{"formula": "β-Si₃N₄(0001) termination carrying 6.0 OH + 6.0 NH per nm²", "case": "N atom (in C8H25N4Ti; bonded to 2 C and Ti; one of 3 alike) of reacted Ti(NMe2)4 (turned into C8H25N4Ti (with H from the slab, on O)), surface coverage 0.67 nm⁻²", "xc": "r2SCAN+rVV10", "remark": "the surface is metastable, as it has a lower form; other products may be lower", "N-C bond distance [angstrom]": 1.45, "N-Ti bond distance [angstrom]": 1.92, "vertical distance above the highest heavy atom of the adsorbate-free surface [angstrom]": 2.0}